Calculated properties

When Ir(i) in α-quartz SiO2 (lowest formation energy configuration for each q) is calculated with HSE06 (remark: not checked against measurements), the relaxation volume of the defect with charge +1, electron chemical potential at the VBM is 21.1 Å³ and the charge-state +1 relaxation volume, Fermi level pinned to the conduction band edge is 38.0 Å³. We ran r2SCAN on a Ga atom (bonded to 4 O; 3.63 Å from the defect) at interstitial H (charge -1; as H on metal; nearest metals Zn at 1.7 Å, Zn at 1.7 Å, Zn at 2.6 Å, Zn at 2.8 Å and Zn at 3.3 Å) in InGaZnO4 (amorphous) (remark: not checked against measurements; a learned potential made the glass; usually not the lowest form at this charge; includes a lasting rearrangement of the glass; without the cell's charged background, about 0.2 eV higher per unit of positive charge; with the core hole its sign may differ) and found that its initial-state chemical shift of the Ga 1s binding energy from its mean in the defect-free film is -0.32 eV and its Ga 1s BE shift (initial state only, same atom, defective minus pristine) is 0.13 eV.